Simulation summary

Within HSE06 + spin-orbit coupling, CB electrons in YKO2 [R-3m] is found to have a Seebeck coefficient at 900 K (doping 1e+18 per cm³) of -695 μV/K, a Seebeck coefficient at 900 K (doping 1e+19 per cm³) of -497 μV/K, a Seebeck coefficient at 900 K (doping 1e+20 per cm³) of -302 μV/K and a Seebeck coefficient at 900 K (doping 1e+21 per cm³) of -130 μV/K.
CB electrons in PdMgF6 [R-3] was studied in r²SCAN + spin-orbit coupling (remark: The electrons are so heavy that they may hop rather than move in bands, which the calculation assumes), where its Seebeck coefficient at 900 K (doping 1e+18 per cm³) equals -879 μV/K, its Seebeck coefficient at 900 K (doping 1e+19 per cm³) equals -680 μV/K, its Seebeck coefficient at 900 K (doping 1e+20 per cm³) equals -482 μV/K and its Seebeck coefficient at 900 K (doping 1e+21 per cm³) equals -282 μV/K.